{"formula": "Cu2ZnO4", "sg": "I41/a", "case": "+1.2% biaxial strain in the (001) plane", "xc": "GGA-PBEsol", "volume [Å³ per atom]": 10}
{"formula": "KInBr3", "sg": "R3", "xc": "HSE", "electron effective mass [electron masses]": 0.51}
{"formula": "CuAgCo₂", "sg": "#166", "case": "parallel (FM) spin order", "xc": "GGA-PBEsol", "magnetic moment [μB per atom]": 0.8}
{"formula": "CrHf₄N₅", "sg": "#166", "xc": "rev-vdW-DF2", "magnetic moment [μB per atom]": 0.2}
{"formula": "Cu₆AgNi", "sg": "#10", "case": "P = 2.5 GPa", "xc": "r²SCAN", "density of states within about 0.2 eV of the Fermi level [states/eV per atom]": 0.345}
{"formula": "MnReV₆", "sg": "#65", "xc": "r2SCAN+rVV10", "density of states within about 0.2 eV of the Fermi level [states/eV per atom]": 0.794}
{"formula": "Fe₅Ta₄Sc", "sg": "#123", "xc": "MS-B86bl", "density of states within about 0.2 eV of the Fermi level [states/eV per atom]": 0.542, "spin polarisation near the Fermi level [%]": 57.50, "largest spin moment on one atom [μB]": 1.404}
{"formula": "IrCoV₂Si₂", "sg": "#115", "xc": "RPA@r2SCAN", "formation energy [eV per atom]": -0.5}
{"formula": "MgRuBa₂N", "sg": "#123", "xc": "r²SCAN", "volume [Å³ per atom]": 26}
{"formula": "HfY₃O", "sg": "#221", "xc": "SevenNet-l3i5 (machine-learned potential)", "shear modulus (Hill average) [GPa]": 26.83, "Young's modulus (Hill average) [GPa]": 73.12, "elastic constant C11 [GPa]": 115.5, "elastic constant C12 [GPa]": 75.29, "elastic constant C44 [GPa]": 32.53, "Poisson's ratio (Hill average)": 0.363}
{"formula": "VCa₂O₄", "sg": "#122", "case": "ferromagnetic configuration", "xc": "r²SCAN", "formation energy [eV per atom]": -3.0}
{"formula": "AlGaInSb₃", "sg": "#8", "xc": "HSE", "remark": "doubtful: the k-mesh, or the interpolation on it, may be too coarse", "calculated smallest direct gap [eV]": 1.034}